{"formula": "Ba₃Sc₂Ge₄O₁₄", "sg": "C2", "xc": "r2SCAN meta-GGA", "RI for light linearly polarised in the direction θ = 66° (from z), φ = 0° (from x)": 1.829, "nb": 1.829, "RI for light linearly polarised in the direction θ = 24° (from z), φ = 180° (from x)": 1.866}
{"formula": "ZnGaAlS₄ (zinc gallium aluminum sulfide)", "sg": "I-4", "xc": "r2SCAN meta-GGA", "refractive index n⊥ for polarisation normal to c": 2.249, "refractive index nc (E ∥ c)": 2.273}
{"formula": "La(HCO2)3", "sg": "R3m", "xc": "r2SCAN meta-GGA", "refractive index n⊥ for polarisation normal to c": 1.711, "refractive index nc (E ∥ c)": 1.693}
{"formula": "Al₄(P₂S₆)₃", "sg": "C2", "xc": "r2SCAN meta-GGA", "RI for light linearly polarised in the direction θ = 1° (from z), φ = 0° (from x)": 2.036, "na": 2.544, "nb": 2.545}